First-principles data

* trigonal AgPaV2O8 (space group P-3m1, #164): DFT (r2SCAN) mean electron mass 2.30 electron masses
* Nb2WSi6 (space group C222): DFT (r2SCAN) nearest neighbours (Si–Si) 2.53 Å, nearest neighbours (W–Si) 2.57 Å, nearest neighbours (Nb–Si) 2.58 Å
* monoclinic Tl2Hg2PdCl8 (space group C2/m, #12): r²SCAN+rVV10 electrons per atom (filled shells, Tl 6s) 2.0, band centre from the valence band top (filled shells, Tl 6s) -3.22 eV, electrons per atom (filled shells, Tl 6p) 0.8, electrons per atom (filled shells, Hg 5d) 9.9, band centre from the valence band top (filled shells, Hg 5d) -6.28 eV, electrons per atom (filled shells, Pd 4d) 8.8
* tetragonal CaMgP (space group I4/mmm, #139): DFT (r2SCAN) wavelength (dip in reflectance) 410 nm, reflectance (dip in reflectance) 35 %
* Ti2ReB2 (space group P4/mbm): DFT (r2SCAN) wavelength (dip in reflectance) 520 nm, reflectance (dip in reflectance) 46 %
* rhombohedral Sc4Rh2PtGa (space group R-3m, #166): DFT (r2SCAN) energy of formation -1.00 eV per atom
* orthorhombic Ca2Pd2ZnAl (space group Ibam, #72): DFT (r2SCAN) interband ε2 (0.5 eV) 83, interband ε2 (0.75 eV) 52, interband ε2 (1 eV) 35, interband ε2 (1.25 eV) 22, interband ε2 (1.5 eV) 15, interband ε2 (2 eV) 13
* LaCm4N5 (space group I4): DFT (r2SCAN) field gradient Vzz (La) -3.92 ×10²¹ V/m², field gradient's asymmetry (La) 0.00, quadrupole coupling size (La) 19.5 MHz, highest NQR line (La) 4.19 MHz